Computed values

[HSE06+D3] HfAg2Cl6 (space group P-31m), freestanding sheet, 1 layer: average nearest-neighbor distance ⟨d_NN⟩ = 2.530 Å, z_max − z_min of the atomic positions = 2.872 Å, lattice parameter a = 6.756 Å
[PBEsol] AlCoIrMn(110) surface (space group F-43m), 4.1 Å film: average nearest-neighbor distance ⟨d_NN⟩ = 2.439 Å, distance between the top and bottom atomic planes of the slab = 2.370 Å, shortest interatomic contact = 2.405 Å
[r2SCAN] Ba2InTe4 (space group P21/m), (001) surface, 9.3 Å film: average nearest-neighbor distance ⟨d_NN⟩ = 2.970 Å, distance between the top and bottom atomic planes of the slab = 7.583 Å, shortest interatomic contact = 2.754 Å
[PBEsol] CuNdSi(11-20) surface (space group P63/mmc), 4.1 Å film: average nearest-neighbor distance ⟨d_NN⟩ = 2.502 Å, distance between the top and bottom atomic planes of the slab = 2.038 Å, shortest interatomic contact = 2.307 Å